DFT results

With r²SCAN, we obtain for Ag8Al2P (C2/m) a density of electronic states g(E) within roughly 0.4 eV on either side of the Fermi level of 0.297 states/eV per atom.